{"compound": "one Ne atom on suspended monolayer h-BN with a tetravacancy from removing one N and its three nearest neighbours, its 6 edge atoms each passivated by one H", "system": "saddle-point configuration for penetration", "method": "r2SCAN+rVV10", "widening of the opening (mean in-plane move of the nearest N atoms away from the guest) [Å]": 0.03}